Simulation summary

r²SCAN run on amorphous phase of In-Ga-Zn-O with 2:2:1 cation stoichiometry, Ga atom (bonded to 4 O; 3.96 Å from the defect) at interstitial H (charge +1; as a hydroxyl; nearest metals Ga at 2.3 Å, Ga at 2.3 Å, Zn at 2.4 Å, Zn at 2.5 Å and In at 2.6 Å) (remark: not checked against measurements; a learned potential made the glass; includes a lasting rearrangement of the glass; without the cell's charged background, about 0.2 eV higher per unit of positive charge; with the core hole its sign may differ) finished: initial-state Ga 1s binding-energy shift (relative to its element's mean in the defect-free film) = -0.20 eV, initial-state Ga 1s binding-energy shift (relative to the same atom without the defect) = -0.05 eV
r2SCAN+rVV10 run on HF-treated TiO2 anatase (101) (bare before treatment, 1.7 HF/nm² adsorbed), 1.16 nm² surface cell (remark: from a provisional projection) finished: mean H-O ICOHP (added H bonded to 1 O) = -9.33 eV, mean H-O bond order ICOBI (added H bonded to 1 O) = 0.78
r2SCAN+rVV10 run on amorphous Al2O3 with 7.2 OH/nm², inhibitor layer of (dimethylamino)dimethyl(octyl)silane (bound by SiMe2(nOct)(NMe2) + H* → SiC10H23* + C2H7N), surface cell area 1.11 nm², 0.9 molecules nm⁻² (remark: one patch of a glass that a learned potential made; the slab has a lower form) finished: highest occupied level of the slab (relative to vacuum) = -6.53 eV, lowest unoccupied level of the slab (relative to vacuum) = -2.11 eV
r2SCAN+rVV10 run on w-GaN:B with B at 16.7% of cation sites, (0001) film, ε_xx = ε_yy = -3%, single SQS cell (Ga40B8N48), single ferroelectric domain (remark: not checked against measurements) finished: piezoelectric constant e33 = -0.25 C/m², piezoelectric constant e31 = -0.71 C/m², piezoelectric constant e15 = -0.43 C/m², piezoelectric constant e31,f of a clamped film = -0.65 C/m²
r2SCAN+rVV10 run on beta-Si3N4 (0001) surface, 6.0 NH2/nm² + 6.0 NH/nm², reaction N-AlEt2* + NH3 → N-AlEt(NH2)* + C2H6 (co-reactant's ligand exchange; following N-H* + AlEt3 → N-AlEt2* + C2H6; the grafted Al is bonded to one N and two NH2 of the surface), 1.50 nm² surface cell finished: length of the new Al-N bond in the product = 1.86 Å
r2SCAN+rVV10 run on silanol-terminated SiO2 (α-cristobalite, (101) face) with 4.9 single ≡Si–OH sites per nm², surface O atom (bonded to H and Si, and to Al of the adsorbate; donating an H bond to O; 0.1 Å below the adsorbate-free surface's top heavy atom) beside intact adsorbed AlBr3, surface concentration Γ = 0.61 nm⁻² finished: bond length O-H = 0.99 Å, bond length O-Si = 1.70 Å, bond length O-Al (to the adsorbate) = 1.87 Å, hydrogen-bond length from H to its acceptor (donated to O) = 1.91 Å
r2SCAN on r2SCAN+rVV10 geometries run on freestanding (-111)-oriented monoclinic ZrO2 (P21/c) thin film with a thickness of 2 cation layers, per face and per 44 Å² cell: 4 O exchanged, each for 2 F (remark: not checked against measurements; it may have no barrier to the lower form; only metastable) finished: surface energy (mean of both faces, relative to the crystal and free HF and H2O at 0 K) = -1.1 J/m2, energy relative to the bulk monoclinic (P21/c) phase and free HF and H2O at 0 K = -783.5 meV per cation, energy change from the bare film (per O replaced by 2 F, taking up HF and giving off H2O, negative if favorable) = -1.553 eV, magnitude of the difference between its faces' vacuum levels = 0.06 eV
r²SCAN run on monoclinic (P21/c) HfO2 with La on 12.5% and Ge on 6.25% of cation sites and compensating vacancies on 3.12% of O sites, zero stress, one Hf26La4Ge2O62 special quasirandom structure (SQS) (remark: not checked against measurements; the monoclinic phase is strongly distorted) finished: mean optical permittivity = 4.49
HISS + transition-state theory with r2SCAN prefactors run on vacant O site in amorphous In–Ga–Zn oxide (In:Ga:Zn = 3:1:1) (remark: a learned potential made the glass; not checked against measurements) finished: standard deviation over samples of the activation energy of the defect's diffusivity (charge +2, 100 to 400 °C) = 0.33 eV
r²SCAN run on amorphous phase of In-Ga-Zn-O with 2:1:2 cation stoichiometry, O atom (bonded to 2 In and 2 Zn; 3.31 Å from the defect) at an O vacancy (charge +2; the missing O was bonded to 2 In and 1 Zn; nearest metals In at 2.1 Å, In at 2.4 Å, Zn at 2.7 Å, Ga at 3.1 Å and Zn at 3.4 Å) (remark: not checked against measurements; a learned potential made the glass; without the cell's charged background, about 0.2 eV higher per unit of positive charge; with the core hole its sign may differ) finished: initial-state O 1s binding-energy shift (relative to its element's mean in the defect-free film) = 0.48 eV, initial-state O 1s binding-energy shift (relative to the same atom without the defect) = 0.14 eV
r2SCAN+rVV10 run on one Na atom on free-standing monolayer 1H-MoS2 with two neighbouring empty S columns, where it lands (remark: this method missed its lab check) finished: distance from the sheet's mid-plane = 2.88 Å
GGA-PBEsol run on interstitial Cl in a stack of amorphous SiO2 between Ru(0001) electrodes with 1.1 more O per nm², 1.9 Å from the electrode's outer plane at interface 1, 10.5×10¹³ per cm² (remark: one site in one model; only its sign was checked against measurements) finished: shift of the electron barrier (positive if the effective work function rises) = -0.07 eV
transition-state theory on ωB97M-V//PBE0-D3(BJ) run on gas-phase reaction V(OtBu)4 + H2O → V(OH)(OtBu)3 + tBuOH (remark: not checked against measurements; the barrier from the reactants' complex may be much higher) finished: log10 of the rate per molecule in s⁻¹ under 100 Pa of the co-reactant (200 °C) = -3.3, log10 of the rate per molecule in s⁻¹ under 100 Pa of the co-reactant (300 °C) = -2.4, log10 of the rate per molecule in s⁻¹ under 100 Pa of the co-reactant (400 °C) = -1.7
HSE06 (partly with r2SCAN force constants) + T-matrix and Boltzmann transport run on zinc-blende aluminum antimonide, Al-site As (As_{Al}), neutral point defects, number density 1·10²⁰ cm⁻³ (remark: the same calculation in r2SCAN missed its lab check; from a small supercell, whose images affect the defect strongly) finished: lattice thermal conductivity at 200 K = 25.9 W/(m K), lattice thermal conductivity at 400 K = 16.9 W/(m K), lattice thermal conductivity at 600 K = 12.6 W/(m K)
HSE06 run on polar orthorhombic (Pca21) Hf0.5Zr0.5O2 with La on 3.12% of the cation sites, Gd on 3.12% of the cation sites and compensating vacancies on 1.56% of the O sites, stress-free, one quasi-random Hf15Zr15LaGdO63 cell (remark: not checked against measurements) finished: mean optical permittivity = 4.51
HSE06 + Boltzmann transport with a constant mean free path run on orthorhombic Zn4Pd4La3 (space group Immm), crystal structure from r²SCAN, cell edges a, b, c in order of increasing length (remark: the same calculation in r2SCAN missed its lab check) finished: apparent carrier density from the size of the mean Hall coefficient at 295 K = 4.44 ×10²² cm⁻³, Hall mobility at 295 K per nm of mean free path = 0.781 cm²/(V s)
r2SCAN-D4//ωB97X-D3(BJ) run on the gas-phase ion-pair formation e⁻ + AlH(NMe2) → AlH⁺ + NMe2⁻ + e⁻ (remark: not checked against measurements) finished: thermochemical threshold energy at 0 K = 10.23 eV
transition-state theory on optB88-vdW//r2SCAN+rVV10 run on bare W(110), reaction HfCp(NMe2)3 → C11H22HfN3* + H* (by C-H scission; HfCp(NMe2)3 = (cyclopentadienyl)tris(dimethylamido)hafnium) at a full inhibitor layer of octylphosphonic acid (bound by OctPO3H2 → PC8H18O3* + ½ H2; 5.4 per nm²), 1.48 nm² cell, gas at 10 Pa (remark: not checked against measurements; a surface atom is drawn up, over an unknown barrier; from a constrained structure, not a true saddle; with estimated vibrations) finished: log10 of the rate constant of the reaction from the adsorbed state in s⁻¹ (250 °C) = -97.6
HISS run on wurtzite gallium nitride, Ga-site Rh (Rh_{Ga}), total magnetization (μB): 0 for q = +2, 1 for q = +1 (remark: such barriers missed their lab check, and real ones can be far lower) finished: Marcus capture barrier (electron capture at charge +2) = 2.04 eV, classical capture barrier from the configuration-coordinate curves (hole capture at charge +1) = 0.05 eV, Marcus capture barrier (hole capture at charge +1) = 0.03 eV
rev-vdW-DF2 run on the reaction C2H5* → C2H4* + H* on Al/Ni-terminated NiAl(110) (remark: this method missed its lab check) finished: activation barrier from the adsorbed reactant = 0.78 eV
RPBE//rev-vdW-DF2 run on CH2NH(a) → CHNH(a) + H(a) on the Al-terminated (110) face of Al3Ta (remark: not checked against measurements) finished: reaction energy (each species adsorbed separately) = 0.43 eV
HSE06 run on Nb on Mo's site beside N on S's site in free-standing monolayer 2H-MoS2 (remark: such values missed their lab check) finished: transition level above valence band (0/-1) = 1.00 eV, transition level below conduction band (0/-1) = 1.22 eV, transition level relative to the vacuum level (0/-1) = -5.37 eV
ωB97M-V//PBE0-D3(BJ) run on gas-phase reaction Sn(CH2tBu)Cl3 → SnCl3 + CH2tBu finished: bond dissociation enthalpy at 298 K = 283.1 kJ/mol, Gibbs energy of reaction at 298 K and 1 bar = 225 kJ/mol, Gibbs energy of reaction at 500 K and 1 bar = 183 kJ/mol, Gibbs energy of reaction at 700 K and 1 bar = 141 kJ/mol
HSE06 (partly with r2SCAN force constants) + T-matrix and Boltzmann transport run on wurtzite aluminum nitride (space group P63mc), Al-site As (As_{Al}), charge state -2, off-center As, free-carrier scattering neglected, defect concentration 1×10²⁰ cm⁻³, 300 K, RTA (remark: the same calculation in r2SCAN missed its lab check on dopants that give free carriers; the defect's scattering is probably a little low; from a small supercell, whose images affect the defect strongly) finished: phonon frequency (below which 50% of the heat is carried) = 3.9 THz, phonon mean free path (below which 50% of the heat is carried) = 61 nm
rev-vdW-DF2//r2SCAN+rVV10 run on NiCl2(10-14) surface with one added formula unit of NiCl2, reaction Ni(TMEDA)* + 2 Cl* → NiCl2(TMEDA)(g) (TMEDA = tetramethylethylenediamine) at the added Ni atom (originally bonded to 4 Cl), 1.44 nm² surface cell (remark: not checked against measurements) finished: desorption energy of the etch product = 1.32 eV
DD-r2SCAN run on monoclinic hafnium oxide, N interstitial (N_{i}), total magnetization (μB): 0 for q = +3, 1 for q = +2 finished: transition level above valence band (+3/+2) = 1.19 eV, transition level below conduction band (+3/+2) = 5.39 eV
HSE06 ΔSCF on r2SCAN+rVV10 geometries run on clean (100) surface of silicon with p(2×2) ordering of buckled dimers, C atom (bonded to 2 H, N and C) of intact adsorbed HNEtMe, surface concentration Γ = 0.85 nm⁻² (remark: not checked against measurements) finished: core-level C 1s binding-energy shift (relative to C bonded to 2 H, N and C in gaseous HNEtMe) = 0.17 eV
HSE06 on r2SCAN geometries run on amorphous phase of In-Ga-Zn-O with 1:1:2 cation stoichiometry, O atom (neighbours Ga at 1.79 Å (which has 3 O), Zn at 1.96 Å (4 O), Zn at 2.00 Å (4 O); 2.65 Å from the defect) at an O vacancy (charge +1; the missing O was bonded to 2 Ga and 1 Zn; nearest metals Ga at 1.6 Å, Ga at 2.0 Å, Zn at 2.3 Å, Zn at 3.5 Å and Ga at 3.6 Å) (remark: not checked against measurements; a learned potential made the glass; this form is never the stable one in HSE06) finished: isotropic ¹⁷O hyperfine coupling = -33.0 MHz, principal ¹⁷O hyperfine value (smallest in size) = -20.0 MHz, principal ¹⁷O hyperfine value (middle in size) = -20.6 MHz, principal ¹⁷O hyperfine value (largest in size) = -58.4 MHz
scalar-relativistic LDA run on isolated system of one neutral nickel atom and one neutral bismuth atom, ΔE = E_pair − ΣE_atom, lowest electronic state identified (remark: not checked against measurements) finished: interaction energy (0.35 Å apart) = 8165.5 eV, interaction energy (0.4 Å apart) = 5602.1 eV, interaction energy (0.45 Å apart) = 3967.7 eV, interaction energy (0.5 Å apart) = 2854.9 eV, interaction energy (0.6 Å apart) = 1509.2 eV, interaction energy (0.7 Å apart) = 842.8 eV
transition-state theory on ωB97M(2)//PBE0-D3(BJ) run on gas-phase reaction BiPh3 + HF → BiPh2F + C6H6 (remark: not checked against measurements; the barrier from the reactants' complex may be much higher) finished: log10 of the rate per molecule in s⁻¹ under 100 Pa of the co-reactant (200 °C) = -6.0, log10 of the rate per molecule in s⁻¹ under 100 Pa of the co-reactant (300 °C) = -4.5, log10 of the rate per molecule in s⁻¹ under 100 Pa of the co-reactant (400 °C) = -3.4
LAK on r2SCAN geometries run on amorphous phase of InGaZnO4 (270 K/ps quench), O atom (bonded to 2 In, 1 Ga and 1 Zn; 3.45 Å from the defect) at an O vacancy (charge +2; the missing O was bonded to 2 In and 2 Zn; nearest metals Zn at 1.6 Å, Zn at 1.9 Å, In at 2.5 Å, In at 2.6 Å and Ga at 3.0 Å) (remark: such values missed their lab check; a learned potential made the glass; includes a lasting rearrangement of the glass) finished: quadrupole coupling C_Q of ¹⁷O = 2.57 MHz
rev-vdW-DF2 run on S in place of one Si atom 0.4 Å below the Si-terminated TaSi2(10-12) surface finished: height of S above the clean surface's top atoms = -0.24 Å, displacement of S from the lattice site = 0.37 Å, distance from S to the nearest Ta = 2.54 Å, distance from S to the nearest Si = 2.68 Å, Bader charge of S = -0.88 e, largest displacement of a host atom = 0.08 Å